Hf2NbMo3 (space group R-3m), neutral Nb vacancy, 24-atom cell / MS-PBEl / near-Fermi-level density of states (DOS, window half-width ≈ 0.4 eV) 0.854 states/eV per atom
SnTiHfS6 (space group P3m1), point defect Sn_Ti^{×}, 36-site supercell, all Δμ = 0 relative to the elemental phases / PET-OMat-S+D3(BJ) (machine-learned potential) / E_form 2.79 eV
tetragonal zircon VBiO4 (space group I41/amd) / PBEsol / enthalpy of formation -2.02 eV/atom
W (space group Pm-3n) / PBEsol / near-Fermi-level density of states (DOS, window half-width ≈ 0.4 eV) 0.439 states/eV per atom
Ni8Ga2Sb, (001) film, about 11 Å thick (on the ordered crystal's own axes) / PBEsol+DMFT / largest persistent d-electron local moment in the paramagnet 0.378 μ_B / instantaneous d-shell moment (maximum over sites) 1.004 μ_B / ratio of the quasiparticle effective mass to the band mass 1.682
LaYNb2O8 (space group I-4) / r2SCAN (remark: doubtful) / reciprocal of the direction-averaged inverse hole effective mass 1.957 m₀
Zn3S2Te (space group Imm2) / SevenNet-0 (machine-learned potential) / lowest q = 0 optical phonon frequency ν_opt (minus sign if imaginary) 61.36 cm-1
CuCaO2 (space group Cmmm), (1 1 0) face, slab thickness = 8.1 Å / r2SCAN / avg. NN distance r_NN 1.936 angstrom / slab thickness between the outermost nuclei 7.178 angstrom / min. internuclear distance 1.748 angstrom
In3Ga5N4As4 (space group P3m1) / r2SCAN / calculated energy gap between occupied and unoccupied states 0.000 eV
Ga2SeS (space group Pmn21) / HSE06+D3 / calculated smallest valence-to-conduction band gap at the same k-point 2.240 eV
AlBP2 (space group Pmn21), Zn substituting for Al, 1 in 8 / r2SCAN / unit cell dimension a 3.414 angstrom / lattice constant b 6.365 angstrom / c 5.748 angstrom / average distance from the impurity site to the 4 nearest atoms 2.309 angstrom / ΔV/V (per-atom volumes) -0.927 %
CuTaTi (space group P4/nmm), (1 0 0) face, slab thickness = 6.4 Å / PBEsol / near-Fermi-level density of states (DOS, window half-width ≈ 0.2 eV) 1.039 states/eV per atom
Cu2Mg2Ba3Sb4 (space group P-3m1), point defect V_Ba^{×} (9-fold site), 44-site supercell, all Δμ = 0 relative to the elemental phases / PBEsol / E_form 4.01 eV
ZnSc4 (space group I4/mmm), (1 0 1) face, slab thickness = 9.6 Å / GAM (remark: doubtful: it includes the strain energy of another functional's geometry) / γ_surf 1.66 J/m²
PbSr3NaB3N6 (space group R-3m) / HSE06 / calculated bandgap 2.50 eV
Ga6N4PAs (space group P3m1), point defect Ga_i^{×}, 36-site supercell, all Δμ = 0 relative to the elemental phases / PBEsol+D3(BJ) (remark: doubtful: it includes the strain energy of another functional's geometry) / E_form 1.18 eV
NiKCsCl5 (space group Imm2) / optPBE-vdW (remark: doubtful: the k-points may have missed a band edge, or a crossing of bands) / calculated bandgap 0.55 eV
SrYAuSe3, (010) film, about 8 Å thick (on the ordered crystal's own axes) / GAM / electron affinity 3.56 eV
AgSe2NbO7 (space group Cmcm), point defect Bi_Se, 1 in every 8 substituted / rVV10 / total magnetic moment per cell 1 μ_B / largest single-site spin moment (m_max) 0.225 μ_B
Hf2PdAg3 (space group P4mm), Au substituting for Pd, 1 in 4 / AM05 / near-Fermi-level density of states (DOS, window half-width ≈ 0.4 eV) 0.411 states/eV per atom
GaLi3Cs2O4 (space group Ibam) / mBEEF / calculated width of the largest electronic gap close to E_F 4.786 eV / calculated energy gap between occupied and unoccupied states 4.786 eV
1T-TaS2, point defect Se_Ta, 1 in every 9 substituted / LDA / near-Fermi-level density of states (DOS, window half-width ≈ 0.4 eV) 0.401 states/eV per atom
AgSbSe3 (space group C2/m) / PET-OMat-S (machine-learned potential) / bulk modulus 30 GPa
VZnO3 (space group P-1) / r²SCAN+rVV10 / magnetic moment 0.20 μB/atom